Simulation summary

DFT-r2SCAN predicts that Rh3Si4 (No. 62) has a DOS(E_F) of 0.12 per eV per atom.
r²SCAN+rVV10 predicts that C11H9BrN4S (Pc) has a n(S 3p) per atom summed over filled states of 3.9, an occupied S 3p band center relative to the valence band maximum of -2.94 eV, a n(Br 4p) per atom summed over filled states of 5.0 and an occupied Br 4p band center relative to the valence band maximum of -2.82 eV.
DFT-r2SCAN gives HgZnPdF6 (P-31c) a Θ_CW of -9.8 K.
DFT-r2SCAN predicts that MgAgAs-type AuPbY has a ⟨q_Bader⟩(Y) of 1.76 e, a ⟨q_Bader⟩(Au) of -1.44 e and a ⟨q_Bader⟩(Pb) of -0.32 e.
DFT-r2SCAN gives AlCrRhTi (No. 216) a ⟨q_Bader⟩(Ti) of 1.30 e, a ⟨q_Bader⟩(Cr) of -0.12 e, a ⟨q_Bader⟩(Rh) of -2.53 e and a ⟨q_Bader⟩(Al) of 1.35 e.
r²SCAN+U predicts that CrCu2Mn3O24P6 (No. 1) has a V/N of 11.6 Å³ per atom.
DFT-r2SCAN predicts that Al3Cu2Sr2 (No. 12) has a bandwidth of hyperbolic dispersion of 0.00 eV and a mean interband ε″ (800–2500 nm) of 28.
DFT-r2SCAN gives Cr2NiS4 (No. 12) a C44 of 70.8 GPa, a C55 of 59.1 GPa, a C66 of 38.9 GPa, a C15 of -4.9 GPa, a C25 of 15.7 GPa and a C35 of 7.7 GPa.
DFT-r2SCAN gives CdO8P2Pd2 (No. 70) an average volume of cadmium atoms by Bader partitioning of 13.8 Å3, an average volume of palladium atoms by Bader partitioning of 17.4 Å3, an average volume of phosphorus atoms by Bader partitioning of 2.8 Å3 and an average volume of oxygen atoms by Bader partitioning of 12.8 Å3.
r²SCAN+rVV10 gives I2Se2U (No. 2) a magnitude of the spin contribution to the uranium magnetic moment in the presence of SOC of 1.91 μ_B.
DFT-r2SCAN predicts that Hf3InP (No. 63) has a Hf 5d partial density of states at the Fermi level per eV per Hf atom of 0.87, an In 5s partial density of states at the Fermi level per eV per In atom of 0.021, an In 5p partial density of states at the Fermi level per eV per In atom of 0.21 and a P 3p partial density of states at the Fermi level per eV per P atom of 0.066.
DFT-r2SCAN gives Al2Nb3Ti3 (No. 47) a σ_abs/V for a small spherical nanoparticle in water at λ = 400–700 nm of 12 μm²/μm³ and a σ_abs/V for a small spherical nanoparticle in water at λ = 700–1350 nm of 3.9 μm²/μm³.
DFT-r2SCAN gives Y3RuO7 (Amm2) a ⟨q_Bader⟩(Y) of 2.25 e, a ⟨q_Bader⟩(Ru) of 2.16 e and a ⟨q_Bader⟩(O) of -1.27 e.
DFT-r2SCAN gives Ag2AlSnS4 (I-4) a ⟨q_Bader⟩(Ag) of 0.44 e, a ⟨q_Bader⟩(Al) of 2.33 e, a ⟨q_Bader⟩(Sn) of 1.27 e and a ⟨q_Bader⟩(S) of -1.12 e.
DFT-r2SCAN predicts that Ag4BiSb (No. 216) has an electric field gradient V_zz at Ag of -10.5 ×10²¹ V/m², an Ag-site field-gradient asymmetry parameter of 0.00, an electric field gradient V_zz at Bi of 0.00 ×10²¹ V/m² and an electric field gradient V_zz at Sb of 0.00 ×10²¹ V/m².
DFT-r2SCAN predicts that HfPt9Ti2 (No. 123) has a real part of the dielectric constant at a wavelength of 633 nm of 27 and an Im(ε) at 633 nm of 40.